DFT results

monoclinic Hf2RhGe2 [C2/m, #12]
functional: r²SCAN
worst-axis resistivity scaling figure of merit ρ_0 × λ: 29.9 ×10⁻¹⁶ Ω m²

monoclinic Cu2Cr3TaS8 [Pm, #6]
functional: r²SCAN
maximum integrated spin magnetization within an atomic sphere: 2.66 μB

NiFe2I6Br2 [P-3]
functional: r2SCAN+U+rVV10
electron eff. mass (ab plane): 4.0 m_e
electron effective mass along [001]: 6.0 m_e

PdIr2S4 [Pnma]
functional: r²SCAN
ρ: 8.49 g cm⁻³

monoclinic GeSbSe [C2/m, #12]
functional: r2SCAN+rVV10
electron band mass: 0.42 m_e

monoclinic C8H15F3N4O4 [P21, #4]
functional: r2SCAN+rVV10
E_hull: 174 meV atom⁻¹
cohesive energy: 4.46 eV atom⁻¹
ρ: 1.63 g cm⁻³

orthorhombic Ni2CuAl [Cmmm, #65]
functional: r²SCAN
Drude plasma frequency: 5.37 eV
v_F,rms: 5.89 ×10⁵ m/s
ρλ: 10.3 ×10⁻¹⁶ Ω m²
minimum unscreened plasma frequency: 4.19 eV
ħω_p (max): 6.74 eV
product of resistivity and electron mean free path along the most favourable axis: 6.81 ×10⁻¹⁶ Ω m²

orthorhombic GdZnInSe3 [Cmcm, #63]
functional: r2SCAN+rVV10
formation energy per atom: -1.22 eV atom⁻¹